formula  case  functional  remark  result
clean W(110)  reaction [C6H6N]* + HfI4 → I* + [C6H6N]HfI3* at a full inhibitor layer of aniline (bound by aniline → C6H6N* + ½ H2; 2.7 per nm²), 1.48 nm² slab cell, gas phase at 10 Pa  transition-state theory on r2SCAN+rVV10  not checked against measurements; from a constrained structure, not a true saddle; the top may be a constrained point on the way into the layer; with estimated vibrations  activation energy of the reaction from the adsorbed state, from the local Arrhenius slope at 250 °C 0.32 eV; log10(ν / s⁻¹) of the reaction out of the adsorbed state at 250 °C 13.1; log10(k/s⁻¹) from the adsorbed state at 250 °C 10.0; log10(k_rev/s⁻¹) at 250 °C 3.2; log10(forward TOF / s⁻¹) at 250 °C, without the back reaction 3.9
amorphous HfO2 with 6.7 OH per nm²  reaction O-H* + HfCl4 → O-HfCl3* + HCl at a full inhibitor layer of butyl(dimethylamino)dimethylsilane (bound by SiMe2(nBu)(NMe2) + H* → SiC6H15* + C2H7N; 2.5 per nm²), 1.19 nm² cell  ωB97M-V//r2SCAN+rVV10  not checked against measurements; one patch of a glass that a learned potential made; the top may be a constrained point on the way into the layer  transition-state energy relative to the separated reactants 0.79 eV; transition-state destabilization by the inhibitor (positive if raised), inhibited minus uninhibited surface at their respective best sites 2.39 eV
clean Ru(0001)  reaction [C8H17S]* + RuO4 → [C8H17S]ORuO3* at a full inhibitor layer of 1-octanethiol (bound by OctSH → C8H17S* + ½ H2; 5.7 per nm²), 1.57 nm² slab cell, gas phase at 10 Pa  transition-state theory on optB88-vdW//r2SCAN+rVV10  not checked against measurements; from a constrained structure, not a true saddle; other bonds change too; the adsorbed precursor is ionized, so this holds only at about one per cell; the top may be a constrained point on the way into the layer; with estimated vibrations  log10(net TOF / s⁻¹) at 150 °C, without competing reactions -6.1; log10(net TOF / s⁻¹) at 250 °C, without competing reactions -4.8; log10(net TOF / s⁻¹) at 350 °C, without competing reactions -3.9
TiN (100), bare  reaction Mo(CO)6 → Mo(CO)5* + CO* at a full inhibitor layer of ethanol (bound by EtOH → C2H5O* + ½ H2; 6.7 per nm²), 1.78 nm² periodic slab model  optB88-vdW//r2SCAN+rVV10  not checked against measurements; from a constrained structure, not a true saddle; its electronic state is in doubt  E_TS − E_IS, with the adsorbed state as initial state (IS) 1.89 eV